Q: What does HSE06 give for interstitial Rh in m-HfO2 (charge +2, spin 1/2, about Ci symmetry, nucleus: Rh with 4 O at 2.00 to 2.01 Å and 2 Hf at 2.57 Å, part of the defect and with the most spin) (remark: transition-metal guests' couplings missed their lab check; the orbital term is left out, and may be large)?
A: The principal ¹⁰³Rh hyperfine value (smallest in size) is -75.6 MHz, the principal ¹⁰³Rh hyperfine value (middle in size) is -87.3 MHz, the principal ¹⁰³Rh hyperfine value (largest in size) is -139 MHz and the core-polarization part of the isotropic ¹⁰³Rh hyperfine coupling is 13.6 MHz.